First-principles data

formula & space group & system & functional & remark & result \\
\hline
LaSn & Cmcm & DFT-r2SCAN optimised structure, c0 < a0 < b0 & PBEsol + Boltzmann transport with a constant relaxation time & the same calculation in r2SCAN missed its lab check on Hall coefficients for a constant mean free path; so anisotropic that a polycrystal's value can lie far from the mean & initial slope dρ_H/dB of the ordinary Hall resistivity for B ∥ a at 295 K (negative if electron-like) 0.860 ×10⁻¹⁰ m³/C; low-field ordinary Hall constant at 295 K for a field applied along the b direction (positive if hole-like) 10.4 ×10⁻¹⁰ m³/C; low-field ordinary Hall coefficient RH at 295 K for B ∥ c 4.48 ×10⁻¹⁰ m³/C; ordinary ⟨RH⟩ (295 K, B → 0, orientation average) 5.24 ×10⁻¹⁰ m³/C \\
second transition state in the aqueous cleavage of the B-F bond of [B(OH)3-F]⁻ by water (helped by HF) & - & 3 further explicit waters, etchant at 1 mol/L, dissociative path; at this point: 2 H transfers & B3LYP-D4/C-PCM & - & interatomic distance r(B-F) for the bond to the departing group 3.980 Å; magnitude of the imaginary frequency ν‡ 849 cm^-1 \\
gaseous MnOBr2 & - & name: dibromooxomanganese & ωB97M-V//ωB97X-D3(BJ) & not checked against measurements; spin-contaminated & vertical ionization energy 10.68 eV; adiabatic electron affinity EA_ad 3.77 eV; vertical detachment energy of the anion 4.57 eV \\
a free-standing (010) film of 6 cation layers cut from monoclinic (P21/c) HfO2 & - & at +1.5% biaxial strain, bare & r2SCAN+rVV10 & not checked against measurements & specific surface energy (mean of both faces, relative to the equally strained crystal) 1.9 J m-2; ΔE vs. unstrained bulk m-phase (P21/c) 538.3 meV per cation; energy of the corresponding bulk at the same strain with respect to unstrained monoclinic (P21/c) bulk 12.0 meV per cation; absolute vacuum-level difference between the two surfaces 0.00 eV \\
[Ga(C₂H₃N₃)(H₂O)₅]3+ cation in aqueous media & - & octahedral, singlet, ligand bound by 1 ring N, protonated at ring N; ligand, in any protonation state: 1,2,3-triazole & ωB97M-V/SMD//B3LYP-D4 with no outer waters & - & HOMO energy -10.753 eV; orbital energy of the possibly diffuse LUMO 0.151 eV; implicit solvation energy -1820.7 kJ/mol; electric dipole moment μ (centre-of-mass origin) 9.34 D \\
amorphous InGaZnO₄ generated with a cooling rate of 270 K/ps & - & In atom (bonded to 5 O; 3.76 Å from the defect) at interstitial H (charge -1; as H on metal; nearest metals Ga at 1.6 Å, Ga at 2.2 Å, In at 2.2 Å, Ga at 2.8 Å and Zn at 3.0 Å) & r²SCAN & such values missed their lab check, which had only other elements; a learned potential made the glass; usually not the lowest form at this charge & QCC C_Q for In-115 -164 MHz; electric field gradient asymmetry parameter 0.32 \\
otherwise hydrogen-covered silicon (001)-(2×1) surface with SB steps in the rebonded configuration & - & reaction PH3(g) → PH2* + H* (dissociative adsorption) at two neighbouring rebonded atoms at a step's foot (bare Ge and bare Ge), A = 4.73 nm² per surface cell & transition-state theory on HSE06-D3(BJ)//r2SCAN+rVV10 & r2SCAN+rVV10 missed its lab check on barriers & log10[k(400 °C)/s⁻¹], starting from the adsorbed state 10.8; log10[k(600 °C)/s⁻¹], starting from the adsorbed state 11.1; log10[k(800 °C)/s⁻¹], starting from the adsorbed state 11.3; log10[k(1000 °C)/s⁻¹], starting from the adsorbed state 11.5 \\
amorphous SiO₂ with 4.1 OH per 100 Å² of surface & - & reaction O-H* + MoO2Cl2 → O-MoO2Cl* + HCl at a full inhibitor layer of CF3COOH (bound by CF3COOH + OH* → C2O2F3* + H2O; 3.4 per nm²), 1.45 nm² periodic slab, gas held at 10 Pa & transition-state theory on r2SCAN+rVV10 & not checked against measurements; one patch of a glass that a learned potential made; the slab has a lower form; with estimated vibrations & lg(r_net / s⁻¹) per site, competing pathways excluded, T = 250 °C -9.0; lg(r_net / s⁻¹) per site, competing pathways excluded, T = 400 °C -7.2; lg(r_net / s⁻¹) per site, competing pathways excluded, T = 550 °C -6.1 \\
β-Ga₂O₃ & C2/m & iron substituting for gallium (FeGa), charge +1, spin 2, on the Ga site with 6 O at a mean 2.00 Å, about C1 symmetry, nucleus: Ga with 4 O at 1.82 to 1.90 Å, 3.32 Å from the atom with the most spin & HSE06 & the ground state is unsure; the isotropic part lacks core polarization & gallium-69 hyperfine parameter along the principal axis of weakest coupling 7.64 MHz; ⁶⁹Ga principal hyperfine coupling constant (second largest in magnitude) 7.75 MHz; ⁶⁹Ga A-tensor eigenvalue of largest magnitude 10.3 MHz \\
reaction in water in which H₂O₂, acting with NH₃, oxidizes the Ge–Si bond of GeH₂(SiH₃)-SiH₃ (a molecular model of SiGe) & - & +3 explicit H2O, [preassociated etchant] = 1 M, stepwise oxidation & ωB97M-V/SMD//B3LYP-D4 & this method missed its lab check; the change with temperature is unreliable; the vibrations don't confirm a saddle; ωB97M-V's barriers for Ge and SiGe are far above those from measured etch rates & Gibbs energy of activation at 80 °C taken as the largest increase from the reactants or any preceding minimum 87.4 kJ/mol; decadic logarithm of the Eyring–Polanyi rate per bond in s⁻¹ at 80 °C with the pre-formed etchant complex at 1 mol dm⁻³ -0.1 \\
cleavage of the Fe(O₂CH)–O₂CH bond in gas-phase Fe(O₂CH)₂ & - & - & ωB97M-V//ωB97X-D3(BJ) & not checked against measurements; a ground state's spin is unsure & bond cleavage energy at 0 K 5.13 eV \\
surface site with coordination number 5 on α-AlF₃(01-12) & - & reaction Al* + 3 F* + 2 HCl(g) → Al vacancy + AlFCl2(g) + 2 HF(g) at a top Al atom (originally bonded to 5 F), surface area of 1.92 nm² per cell & ωB97M-V//r2SCAN+rVV10 & r2SCAN+rVV10 missed its lab check on which materials etch & net reaction energy per atom removed 5.89 eV \\
Si-I & - & interstitial iridium (Irᵢ), charge 0, spin 1/2, about Cs symmetry, nucleus: Si with 4 Si at 2.35 to 2.37 Å, 3.8 Å from the atom with the most spin, mean of 2 alike & PBEsol on HSE06 geometries & - & N↑ − N↓ in the atom's Voronoi cell 0.015 electrons \\
SiO2 on Si0.75Ge0.25(110) strained to Si & - & Si dangling bond (backed by three Si, a centre of the Pb family) near the interface, 0.9 Å into the Si0.75Ge0.25 from interface 1, total charge 0, reaction: Si• + H2 → Si-H + H & HISS & one path at one site in one model; the released atom ends up bonded, not free; the reactants have a lower arrangement; the same calculation in HSE06 missed its lab check & forward activation energy 1.08 eV \\
β-Si3N4(0001) with 6.0 NH2 and 6.0 NH per nm² & - & etch step (*N)2(*NH)SiF + NH3(g) → (*N)2SiF(NH2)···*NH2 (NH3 adding across the Si-N back bond (to *NH)), 1.50 nm² cell & rev-vdW-DF2//r2SCAN+rVV10 & r2SCAN+rVV10 missed its lab check on barriers; a higher saddle may lie on the way & ΔE‡ relative to the adsorbed reactants 2.17 eV; ETS (relative to separated reactants) 1.86 eV; Ea (reverse) 0.56 eV \\
WAl₅(10-11) & P6₃22 & outer planes as cut: W/Al/W/Al at depths of 0.0/0.3/0.6/0.9 Å & optB88-vdW//rev-vdW-DF2 & not checked against measurements & specific surface energy (at mid-range chemical potentials) 2.7 J m-2 \\
gas-phase reaction Ta(NtBu)(OMe)3 → Ta(NtBu)(OMe)2 + OMe & - & - & a collision-limit estimate on r2SCAN-D4//PBE0-D3(BJ) & not checked against measurements & log10 of the upper limit to the high-pressure-limit rate constant (s⁻¹) at 200 °C -29.2; log10 of the upper limit to the high-pressure-limit rate constant (s⁻¹) at 300 °C -20.4; log10 of the upper limit to the high-pressure-limit rate constant (s⁻¹) at 400 °C -14.3 \\
gaseous Ru(CO)3(py)⁺ & - & doublet, cation of: tricarbonyl(pyridine)ruthenium & ωB97X-D3(BJ) & - & Ru partial atomic charge (Hirshfeld) 0.35 e; lowest net charge of one carbonyl ligand from Hirshfeld population analysis 0.05 e; highest net charge on an individual carbonyl ligand from Hirshfeld population analysis 0.12 e; Hirshfeld charge on the pyridine ligand 0.36 e; Hirshfeld ρs(Ru) 0.97; min. Hirshfeld spin pop., single carbonyl ligand 0.00 \\
an O vacancy near the interface of amorphous SiO2 on amorphous InGaZnO4 & - & 0.8 Å into the amorphous InGaZnO4 from interface 1, total charge +1, reaction: H in the O vacancy → the vacancy + H on a nearby anion & HSE06 & one path at one site in one model; not checked against measurements & forward activation energy 2.14 eV; ETS − EFS 0.19 eV; total-energy change from initial to final state 1.95 eV \\
gaseous Ni(CO)3(PH3) & - & name: tricarbonyl(phosphine)nickel & r2SCAN-D4//ωB97X-D3(BJ) & not checked against measurements & adiabatic electron affinity (anion is a weakly bound complex of fragments) 0.50 eV; VDE (anion optimizes to a loose complex of fragments) 1.54 eV \\
antipolar Pbca HfO₂ co-doped with 6.25% Gd and 3.12% Ti on the cation sublattice and charge-compensated by 1.56% vacancies on the O sublattice & - & fully relaxed, single Hf₂₉Gd₂TiO₆₃ SQS & r2SCAN+rVV10 & not checked against measurements & energy difference from the polar Pca2_1 phase, E − E(Pca2_1) -17.9 meV per formula unit \\
gas-phase reaction W(CO)5(py) → W(CO)4(py) + CO & - & py: pyridine & PBE0-D3(BJ) & - & W-C bond length to the leaving ligand in the reactant 2.036 Å; total Wiberg-Mayer bond order to the leaving ligand 0.86; relaxed force constant (1/compliance constant) of the scissile bond 244 N/m; Bader charge of the leaving ligand in the reactant -0.31 e; electronic dissociation energy with fragments kept at their geometries in the reactant 222 kJ/mol \\
CHOH adsorbed on Rh(111) precovered with 3.0 CH2CHCH2 per nm² & - & 1.01 nm² cell & optB88-vdW//rev-vdW-DF2 & the same calculation in rev-vdW-DF2 missed its lab check on clean surfaces & reaction energy to form it from the gases CH₄, H₂O and H₂ 1.30 eV; shift in adsorption energy vs. the clean surface (positive if weaker) 0.10 eV \\
gaseous RuH2F⁺ & - & quintet, rearranged, cation of: fluorodihydridoruthenium & ωB97X-D3(BJ) & - & zero-point vibrational energy 0.405 eV \\
HfO₂ + 37.5 at.% Ce (cation basis), orthorhombic Pbca, antipolar & - & fully relaxed, single Hf₂₀Ce₁₂O₆₄ SQS & HSE06 on r2SCAN+rVV10 geometries & not checked against measurements & computed band gap (counting any defect levels) 3.7 eV \\
Mo & Im-3m & uniaxial strain εzz, z ⊥ (100), εxx = εyy = εxy = 0 & r²SCAN & past the first instability in r2SCAN & separation of the neighboring molybdenum atoms pulled apart most under tensile loading to 12% strain 3.530 Å; separation of the neighboring molybdenum atoms pulled apart most under tensile loading to 15% strain 3.624 Å; separation of the neighboring molybdenum atoms pulled apart most under tensile loading to 18% strain 3.719 Å; separation of the neighboring molybdenum atoms pulled apart most under tensile loading to 21% strain 3.813 Å; separation of the neighboring molybdenum atoms pulled apart most under tensile loading to 24% strain 3.908 Å; separation of the neighboring molybdenum atoms pulled apart most under tensile loading to 27% strain 4.002 Å \\
ZrRhSn & P-62m & at the r2SCAN equilibrium geometry & HSE06 + Boltzmann transport with a constant relaxation time & the same calculation in r2SCAN missed its lab check on Hall coefficients for a constant mean free path; so anisotropic that a polycrystal's value can lie far from the mean; numerically unsure, as it hardly conducts in one direction & initial slope dρ_H/dB of the ordinary Hall resistivity for B ∥ a at 295 K (negative if electron-like) 11.0 ×10⁻¹⁰ m³/C; low-field ordinary Hall coefficient RH at 295 K for B ∥ c 28.8 ×10⁻¹⁰ m³/C; ordinary ⟨RH⟩ (295 K, B → 0, orientation average) 16.9 ×10⁻¹⁰ m³/C \\
SiO₂ on polar 4H-SiC surfaces & - & O atom (bonded to 1 C at 1.45 Å and 1 Si at 1.62 Å with an angle of 126°; 0.6 Å into the amorphous SiO2 from the interface at the C face (000-1) of 4H-SiC) in a stack & HSE06 & one small model of the interface & q_O (IAO, ground state) -0.67 e \\
m-ZrO₂ & - & complex of nitrogen substituting for oxygen and interstitial hydrogen (N_{O}–Hᵢ), charge -1, spin 1/2, on the O site with 3 Zr at a mean 2.09 Å, about C1 symmetry, nucleus: Zr with 7 O at 2.05 to 2.30 Å, 5.77 Å from the atom with the most spin & PBEsol on HSE06 geometries & hardly checked against measurements for such a metal; this charge is never the stable one; much of the isotropic part may be the PAW potential's error; the isotropic part is numerically unsure by about 3 MHz; the orbital term is left out, and may be large; the isotropic part lacks core polarization & ⁹¹Zr Fermi contact term A_iso -5.88 MHz \\
appearance of H⁺ from gaseous TiH₄ under electron impact (co-products: TiH₃ + 2 e⁻) & - & - & CCSD(T)//ωB97X-D3(BJ) & not checked against measurements & thermodynamic threshold energy at 0 K 15.98 eV \\
elementary step WO₂* + * → WO* + O* on W(110) & - & - & optB88-vdW//rev-vdW-DF2 & the same calculation in rev-vdW-DF2 missed its lab check & ETS − EIS, with the adsorbed reactant as initial state 0.95 eV; transition-state level on the energy profile, with the gas-phase reactant as zero -5.43 eV \\
an isolated pair of neutral H and He atoms & - & lowest electronic state found, positive if the He end is positive & scalar-relativistic r2SCAN & - & permanent dipole moment (PDM) at R = 2 Å 0.13 D; permanent dipole moment (PDM) at R = 2.2 Å 0.08 D \\